Computed values

## Re on Mo's site beside a vacancy of Se in free-standing monolayer 2H-MoSe2
rev-vdW-DF2 results
remark: not checked against measurements
formation energy when neutral (from hcp Re, bcc Mo and solid Se): 3.81 eV

## polar orthorhombic HfO₂ (space group Pca2₁), (001) thin film under +3% biaxial strain
PBEsol results
remark: not checked against measurements
a lattice parameter: 5.385 Å
b-axis length: 5.168 Å
c-axis lattice parameter: 4.959 Å